Within PBEsol, the band of the symmetric N-C stretch of CH3 bonded to N (mixed with the rock of CH3 bonded to N; 2 modes per cell) at the reacting site after the step Si-H* + HfCp(NMe2)3 → Si-Hf(C5H5)(NMe2)2* + HNMe2 on H-terminated Si(100)-(2×1) (one H per dimer atom) (cell area 1.2 nm²) (remark: not checked against measurements; the product may have lower forms; rough, from few k-points) is found to have an absolute IR intensity A per cell (E ∥ surface, both directions summed) of 220 km/mol.